α-Al2O3 in R-3c, Y on Al's site next to interstitial H, in its lowest form at each charge by r2SCAN meta-GGA (remark: not checked against measurements) => minimum eigenvalue of the elastic dipole tensor P(q = -1), electron chemical potential at the VBM (positive for a defect that expands the host) 16.2 eV, elastic dipole P_mid (intermediate eigenvalue, positive for outward expansion of the crystal), charge -1, E_F = VBM 36.6 eV, elastic dipole tensor, max. principal value (q = -1, E_F at VBM, > 0 for expansion) 36.6 eV
hafnium oxide (HfO₂) in Pca2₁, complex of La at the Hf position and Y at the Hf position, energetically preferred configuration in each charge state by HSE06 hybrid DFT (remark: not checked against measurements) => lowest eigenvalue of the elastic dipole tensor in charge state 0 (positive for lattice expansion) 22.2 eV, intermediate eigenvalue of the elastic dipole tensor in charge state 0 (positive for lattice expansion) 27.0 eV, elastic dipole tensor, max. principal value (q = 0, > 0 for expansion) 35.6 eV